Compound & Case & Theory & Remark & Stable charge state q for any E$_{F}$ in the a-InGaZn$_{4}$O$_{7}$ gap [e] \\
\hline
a regular O atom (as a self-trapping site) near the interface of amorphous HfO2 on amorphous InGaZn4O7 & 2.3 Å into the amorphous InGaZn4O7 from interface 1, at a site bonded to 1 Ga + 1 In + 1 Zn & HSE06 & one site in one model; shallow levels aren't counted & 0.00 \\
regular O atom (as a self-trapping site) near the interface of amorphous Al2O3 on amorphous InGaZn4O7 & interface 1, depth 5.6 Å into a-InGaZn$_{4}$O$_{7}$, CN(In) = 1, CN(Zn) = 2 & TASK & one site in one model; shallow levels aren't counted & 0.00 \\